First-principles data

ZnPd₅Se (P4/mmm), r2SCAN structure
functional: LAK
ballistic conductance per area (across the (001) plane): 0.329 ×10¹⁵ S/m²
ballistic conductance per area (across the (100) plane): 0.271 ×10¹⁵ S/m²
ballistic conductance per area (across the (110) plane): 0.276 ×10¹⁵ S/m²
ballistic conductance per area (across the (101) plane): 0.297 ×10¹⁵ S/m²
ballistic conductance per area (across the (111) plane): 0.286 ×10¹⁵ S/m²